Computed values

Compound & Case & Method & Ge-O distance at the transition state (a bond that the reaction forms) [Å] & N-H distance at the transition state (a bond that the reaction forms) [Å] & Ge-H distance at the transition state (a bond that the reaction forms) [Å] & Oxygen–hydrogen separation in the transition state for the bond that breaks [Å] & Nitrogen–hydrogen separation in the transition state for the bond that breaks [Å] & TS bond distance of the Ge–Ge bond cleaved in the reaction [Å] \\
\hline
dimerized Ge(100)-(2×1) with one terminal Ge-H bond per dimer atom & etch step (*Ge)2(*GeH)Ge(OH) + H2O(g) + NH3(g) → (*Ge)(*GeH)Ge(OH)2 + *GeH + NH3(g) (H2O breaking the Ge-Ge back bond, with NH3 as the proton's relay), periodic slab with a lateral area of 1.28 nm² & r2SCAN+rVV10 & 1.83 & 1.02 & 1.71 & 1.93 & 1.51 & 3.46 \\